crystal  space group  case  method  result
MoTe₂  -  two-dimensional crystal, -1.2% in-plane biaxial strain  LDA  E_strained − E_unstrained 3.899 meV per atom; average in-plane stress σ2D (+ tensile, − compressive) -1.466 N/m
tetragonal LiMg₆AlO₈  P4/mmm, no. 123  -  PBE  calculated Eg 3.54 eV